DFT-PBEsol run on MgPb2Sn2S5 in R3m finished: calculated energy band gap = 0.0 eV
HSEsol run on AlBAsSb in R3m finished: calculated energy band gap = 0.0 eV